First-principles data

We ran HSE06 hybrid DFT on FeNiSe4 (010) (space group P21/c) (slab thickness = 11.6 Å) (remark: doubtful: the run may have ended in a false, metastable or unconverged electronic or spin state) and found that its net magnetic moment μ is 0.17 μ_B/atom. When a (100)-oriented film of Sr2CoPtO6 (approximately 8 Å thick, with S on the outermost O sites) is calculated with DFT-LDA, the net magnetic moment μ is 0.35 μ_B/atom. We ran EV93 on FeCoNi2 (11-20) (space group P-3m1) (slab thickness = 3.7 Å) and found that its net magnetic moment μ is 1.58 μ_B/atom. We ran DFT (PBEsol) on NaOsF6 (space group C2) and found that its net magnetic moment μ is 0.38 μ_B/atom. When BaSr2Fe2SnO9 (space group P-3m1) is calculated with DFT-LDA, the net magnetic moment μ is 0.48 μ_B/atom. When BaEuH2Cl2 (space group Imma) is calculated with HSE06 hybrid DFT, the net magnetic moment μ is 1.17 μ_B/atom. When ScIrCoSn (110) (space group F-43m) (slab thickness = 4.4 Å) is calculated with DFT (PBEsol), the net magnetic moment μ is 0.00 μ_B/atom. When a sheet of MnFeS2 (space group P-4m2) (1 layer) is calculated with rVV10 (remark: doubtful), the net magnetic moment μ is 0.25 μ_B/atom.